Simulation summary

Q: What does HSE06-D3(BJ)//r2SCAN+rVV10 give for the reaction In* + 3 F* + Zn(C2H5)2(g) → In vacancy + InF2(C2H5)(g) + ZnF(C2H5)(g) at a top In atom (originally bonded to 3 O and 3 F) on fluorinated bixbyite In2O3(111), with 3.4 F per nm² (1.78 nm² cell) (remark: r2SCAN+rVV10 missed its lab check on which materials etch)?
A: The overall reaction energy per atom removed is 5.29 eV.

Q: What does transition-state theory on rev-vdW-DF2//r2SCAN+rVV10 give for the reaction O-[C3H9Si]* + Hf(OtBu)4 → O-Hf(OtBu)3* + [C3H9Si]OtBu (Hf(OtBu)4 = tetrakis(tert-butoxo)hafnium) at a full inhibitor layer of (dimethylamino)trimethylsilane (bound by SiMe3(NMe2) + H* → SiC3H9* + C2H7N; 2.5 per nm²), less one molecule per cell, on a-HfO2 with an OH site density of 6.7 sites/nm² (A = 1.19 nm², P = 10 Pa) (remark: not checked against measurements; an unconfirmed saddle; crowded by its periodic images; one patch of a glass that a learned potential made; the separated products may be too high; with estimated vibrations)?
A: The log10 of the net rate per site in s⁻¹, ignoring competing reactions (150 °C) is -20.1, the log10 of the net rate per site in s⁻¹, ignoring competing reactions (250 °C) is -17.8 and the log10 of the net rate per site in s⁻¹, ignoring competing reactions (350 °C) is -16.3.

Q: What does r2SCAN + SOC + Boltzmann transport with a constant mean free path give for Ru2P (Pnma, No. 62) (r2SCAN-relaxed structure, b < a < c) (remark: the same calculation in r2SCAN missed its lab check)?
A: The apparent carrier density from the size of the mean Hall coefficient at 295 K is 3.39 ×10²² cm⁻³ and the Hall mobility at 295 K per nm of mean free path is 0.810 cm²/(V s).

Task: estimate the r2SCAN ΔSCF on r2SCAN+rVV10 geometries result for a surface N atom (bonded to 2 H and Si, and to Ir of the adsorbate; 0.3 Å above the adsorbate-free surface's top heavy atom) beside the adsorbed product of the step N-H* + Ir(acac)3 → N-Ir(acac)2* + Hacac on NH2- and NH-covered beta-phase Si3N4(0001) (6.0 and 6.0 per nm², respectively) (at a coverage of 0.67/nm²) (remark: its lab check passed, but had no case like this; the product may have lower forms).
Answer: core-level N 1s binding energy (from the vacuum level of the adsorbate-free surface, calibrated to one measured line) 403.42 eV, core-level N 1s binding-energy shift (relative to the substrate's own line) 3.00 eV, initial-state part of the N 1s shift (relative to the substrate's own line) 2.55 eV and final-state (screening) part of the N 1s shift (relative to the substrate's own line) 0.45 eV

Task: estimate the r2SCAN+rVV10 result for OH-covered bixbyite-type Y2O3(111) with 3.1 nm⁻² bridge-bonded OH, after one-for-one Cl-for-OH exchange of 2.1 OH nm⁻² (1.94 nm² surface cell) (remark: from a provisional projection).
Answer: mean ICOHP of the intact back bonds to O before the modification (surface Y bonded to 1 Cl of the added atoms) -3.67 eV and mean ICOHP of the intact back bonds to O after the modification (surface Y bonded to 1 Cl of the added atoms) -3.73 eV

Task: estimate the DFT (PBEsol) result for the band of the antisymmetric N-H stretch of weakly hydrogen-bonded NH2 bonded to Si (8 modes per cell) on NH2-terminated α-cristobalite SiO2(101) (4.9 NH2/nm²) (cell area 1.6 nm²) (remark: not checked against measurements; one of several forms of this termination; rough, from few k-points).
Answer: infrared intensity (per cell, summed over both in-plane directions) 290 km/mol

Task: estimate the HSE06 hybrid DFT result for wurtzite GaN with 8.33% Zn and 4.17% Ta on the cation sublattice (fully relaxed, single Ga42Zn4Ta2N48 SQS) (remark: not checked against measurements).
Answer: longitudinal sound speed along c at open circuit 7.68 km/s

Q: What does r2SCAN with a full core hole give for an O atom (neighbours Ga at 1.79 Å (which has 4 O), Zn at 1.90 Å (4 O), In at 2.06 Å (6 O)) in amorphous In-Ga-Zn oxide (In:Ga:Zn = 4:1:1) (defect-free, quenched sample 1, 1 eV broadening, energy scale calibrated to ZnO's measured peak) (remark: not checked against measurements; a learned potential made the glass)?
A: The peak cross-section of the O K-edge absorption (1st of 3 peaks) is 1.07 Mb, the peak cross-section of the O K-edge absorption (2nd of 3 peaks) is 0.87 Mb and the peak cross-section of the O K-edge absorption (3rd of 3 peaks) is 0.38 Mb.

Q: What does PBEsol ΔSCF on r2SCAN+rVV10 geometries give for a Ru atom (in C8H10O2Ru; bonded to 6 C, and to 2 Mo of the surface) of reacted tricarbonyl(2,3-dimethylbutadiene)ruthenium (split into C8H10O2Ru (on Mo) and CO (on Mo)) on bare Mo(110) (coverage 0.89 per nm²) (remark: not checked against measurements; other products may be lower; less sure for a transition metal in a compound)?
A: The core-level Ru 3d5/2 binding-energy shift (relative to Ru bonded to 7 C in gaseous Ru(dmbd)(CO)3, after adding the adsorbate-free surface's work function) is -2.16 eV.

Q: What does harmonic transition-state theory on rev-vdW-DF2 give for CH3CCHCCH* dissociation into CH3CCHC* and CH* on the Ni/Si-terminated NiSi(111) surface (remark: this method missed its lab check on barriers)?
A: The log10 of the forward rate constant in s⁻¹ (200 °C) is -4.2, the log10 of the forward rate constant in s⁻¹ (300 °C) is -1.1, the log10 of the forward rate constant in s⁻¹ (400 °C) is 1.1 and the log10 of the backward rate constant in s⁻¹ (300 °C, per site at unit coverages) is 1.0.

Task: estimate the HISS result for a Si dangling bond (backed by one Ge, one O and one Si) with added OH near the interface of HfO2/SiO2 on Si0.5Ge0.5(001) strained to Si (0.6 Å into the Si0.5Ge0.5 from interface 1, its upper (001) face against SiO2) (remark: one site in one model; the site was built around H, so may be tight; a lower structure may be missing; not checked against measurements).
Answer: passivation reaction energy (negative if exothermic) exchanging atoms with O2 molecules and H2 molecules (Fermi level at mid-gap of Si0.5Ge0.5) -4.73 eV and passivation reaction energy (negative if exothermic) from H2O, releasing 1/2 H2 (Fermi level at mid-gap of Si0.5Ge0.5) -1.97 eV

Q: What does r2SCAN meta-GGA give for an In atom (bonded to 5 O; to 6 O without the defect; 2.22 Å from the defect) at an O vacancy (charge +2; the missing O was bonded to 2 In and 1 Zn; nearest metals In at 2.2 Å, In at 2.5 Å, Zn at 2.7 Å, Ga at 3.4 Å and Ga at 3.5 Å) in amorphous oxide with a metal composition of In:Ga:Zn = 1:3:2 (remark: such values missed their lab check, which had only other elements; a learned potential made the glass; includes a lasting rearrangement of the glass)?
A: The quadrupole coupling C_Q of ¹¹⁵In is 204 MHz and the field-gradient asymmetry η is 0.84.

Task: estimate the HSE06 on r2SCAN geometries result for a Ga atom (bonded to 4 O; 3.61 Å from the defect) at an O vacancy (charge 0; the missing O was bonded to 1 In, 1 Ga and 1 Zn; nearest metals In at 1.6 Å, Ga at 1.7 Å, Zn at 2.2 Å, Zn at 3.0 Å and Ga at 3.6 Å) in InGaZnO4 in the amorphous state (remark: such values missed their lab check; a learned potential made the glass).
Answer: quadrupole coupling C_Q of ⁷¹Ga -14.2 MHz

Task: estimate the r2SCAN with semicore states result for an O atom (bonded to 1 In and 3 Zn at 1.99 to 2.25 Å) in amorphous In-Zn-O with In:Zn = 1:3 (sample 3, generated by quenching, no defect introduced) (remark: such values missed their lab check; a learned potential made the glass).
Answer: quadrupole coupling C_Q of ¹⁷O 1.65 MHz

Task: estimate the PBEsol (partly with r2SCAN force constants) + T-matrix and Boltzmann transport result for a nitrogen substitutional on oxygen (NO) in monoclinic Ga2O3 (three-coordinate oxygen site bonded to two tetrahedral gallium atoms, defect charge -1, 1 × 10²⁰ defects per cm³, scattering by free carriers excluded, lattice constants a > c > b) (remark: the same calculation in r2SCAN missed its lab check on dopants that give free carriers; the defect's scattering is probably a little low).
Answer: lattice thermal conductivity at 300 K (along a) 12.4 W/(m K), lattice thermal conductivity at 300 K (along b) 20.6 W/(m K) and lattice thermal conductivity at 300 K (perpendicular to a and b) 16.2 W/(m K)

Q: What does scalar-relativistic Hartree-Fock give for an isolated pair of neutral Sc atoms (lowest electronic state found, relative to the separate atoms) (remark: not checked against measurements)?
A: The interaction energy (0.5 Å apart) is 913.7 eV, the interaction energy (0.6 Å apart) is 542.8 eV, the interaction energy (0.7 Å apart) is 324.6 eV, the interaction energy (0.8 Å apart) is 196.5 eV, the interaction energy (0.9 Å apart) is 126.7 eV and the interaction energy (1 Å apart) is 85.51 eV.

Q: What does HSE06 hybrid DFT give for oxygen vacancy with incorporated hydrogen near the interface between amorphous Al2O3 and the amorphous InGaZnO4 beneath it (depth in a-Al2O3 = 5.1 Å, relative to interface 1) (remark: one site in one model; one charge is only metastable; the passivant doesn't stay bonded at the defect; this method missed its lab check)?
A: The transition level above valence band of amorphous InGaZnO4 (+3/+1) is 2.75 eV.

Q: What does r2SCAN meta-GGA give for Fe diffusion along the Σ5 (310)[001] symmetric tilt grain boundary in fcc Cu (remark: this method missed its lab check)?
A: The segregation energy from its most stable site in bulk Cu (negative if bound) is -0.27 eV.

Task: estimate the LC-ωPBE-D3(BJ)/SMD//B3LYP-D4 result for water-induced Si–Ge bond scission in aqueous Si(GeH3)3-GeH3 (a molecular model of SiGe) (microsolvated by 3 additional waters, in pure water, direct adduct-free channel) (remark: this method missed its lab check).
Answer: Gibbs energy of the reactant complex relative to the separated reactants (25 °C) 18.7 kJ/mol, Gibbs energy of the intermediate relative to the separated reactants (with the bond broken and a new group on the center, 25 °C) 128.4 kJ/mol, Gibbs energy of the second transition state relative to the separated reactants (2 H transfers, 25 °C) 125.3 kJ/mol and Gibbs energy of the product complex relative to the separated reactants (25 °C) -7.1 kJ/mol

Task: estimate the optB88-vdW//rev-vdW-DF2 result for CH3C(CH)CHC(CH3)CH2O_ads on ruthenium (0001) (remark: the same calculation in rev-vdW-DF2 missed its lab check).
Answer: formation energy (against CH4(g), H2O(g) and H2(g)) 4.62 eV

Q: What does PBEsol ΔSCF on r2SCAN+rVV10 geometries give for a Cl atom (in Cl3Ge; bonded to Ge, and to Al of the surface) of reacted GeCl4 (split into Cl3Ge (on Al and O) and Cl (on Al)) on bare (0001) surface of α-Al2O3 (at a coverage of 0.73/nm²) (remark: not checked against measurements; other products may be lower)?
A: The core-level Cl 2p3/2 binding-energy shift (relative to Cl bonded to Ge in gaseous GeCl4) is -0.81 eV.

Q: What does HSE06 hybrid DFT give for V_O defect in the interface region of a-SiO2 on a-InGaZnO4 (1.2 Å into the amorphous InGaZnO4 from interface 2, total charge +2, reaction: H in the O vacancy + H on a nearby anion → the vacancy + H2) (remark: one path at one site in one model; the bonds that change differ from those named; an end point may not be fully relaxed; may include a change elsewhere in the stack; the path dips below its end; the reactants have a lower arrangement; not checked against measurements)?
A: The reaction energy (final less initial state) is 0.15 eV.

Task: estimate the RPBE result for vanadium on a lattice site in alpha-Fe (remark: this method missed its lab check).
Answer: change in formation energy at a hydrostatic volume change of -1.5% 50 meV, change in formation energy at a hydrostatic volume change of +1.5% -50 meV, change in formation energy at -2% biaxial strain in the (110) plane 89 meV, change in formation energy at +2% biaxial strain in the (110) plane -57 meV, change in formation energy at -1% strain under uniaxial stress along [100] 11 meV and change in formation energy at +1% strain under uniaxial stress along [100] -9 meV

Task: estimate the HSE06 on r2SCAN geometries result for an O atom (bonded to 1 In and 3 Zn; 3.97 Å from the defect) at an O vacancy (charge 0; the missing O was bonded to 1 In, 1 Ga and 1 Zn; nearest metals Ga at 1.4 Å, In at 1.8 Å, Zn at 2.5 Å, In at 3.5 Å and In at 3.5 Å) in amorphous In-Ga-Zn oxide (In:Ga:Zn = 1:1:4) (remark: such values missed their lab check; a learned potential made the glass).
Answer: quadrupole coupling C_Q of ¹⁷O -2.76 MHz